Simulation summary

At the r2SCAN+rVV10 level, PuSn4Te5 (I4/mmm) shows a formation energy of -0.5 eV per atom.
At the DFT (r2SCAN) level, orthorhombic TaNb₂Au (Cmmm) shows a formation energy of -0.1 eV per atom.
At the DFT (r2SCAN) level, tetragonal ScPdSn₂ (I4/mmm) shows a plasma frequency of 4.90 eV, a rms Fermi velocity of 6.17 ×10⁵ m/s, a resistivity times mean free path of 13.5 ×10⁻¹⁶ Ω m², a lowest plasma frequency of 4.20 eV, a highest plasma frequency of 5.22 eV and a resistivity times mean free path along best axis of 12.2 ×10⁻¹⁶ Ω m².
According to r2SCAN+rVV10, orthorhombic ZrGeSeS₃ (Cmc2₁) has a quadrupole coupling size (Ge) of 65.2 MHz, a highest NQR line (Ge) of 10.9 MHz, a field gradient Vzz (Se) of 17.3 ×10²¹ V/m² and a field gradient's asymmetry (Se) of 0.02.